Computed values

When orthorhombic Al4 Mo1 [Cmmm] is calculated with r2SCAN, the root-mean-square band velocity at EF is 5.22 10⁵ m/s, the ωp,a is 3.59 eV, the unscreened plasma frequency along b is 5.02 eV and the plasma frequency ωp along c is 6.44 eV.
We ran r2SCAN on orthorhombic Cu1 Sn1 Zr1 [Pnma] and found that its root-mean-square band velocity at EF is 4.33 10⁵ m/s, its ωp,a is 3.98 eV, its unscreened plasma frequency along b is 2.55 eV and its plasma frequency ωp along c is 2.80 eV.
When CsCl-type LiAl is calculated with r2SCAN, the root-mean-square band velocity at EF is 12.18 10⁵ m/s, the ωp,a is 7.66 eV, the unscreened plasma frequency along b is 7.66 eV and the plasma frequency ωp along c is 7.66 eV.
When Hf2Al4C5 [R-3m] is calculated with r2SCAN, the root-mean-square band velocity at EF is 3.83 10⁵ m/s, the ωp,a is 2.76 eV, the unscreened plasma frequency along b is 2.76 eV and the plasma frequency ωp along c is 1.05 eV.
When TaBe [Cmcm] is calculated with r2SCAN, the root-mean-square band velocity at EF is 4.75 10⁵ m/s, the ωp,a is 4.81 eV, the unscreened plasma frequency along b is 4.67 eV and the plasma frequency ωp along c is 6.18 eV.
When cubic Cs1 Rh4 Sb12 [Im-3] is calculated with r2SCAN, the root-mean-square band velocity at EF is 2.46 10⁵ m/s, the ωp,a is 1.69 eV, the unscreened plasma frequency along b is 1.69 eV and the plasma frequency ωp along c is 1.69 eV.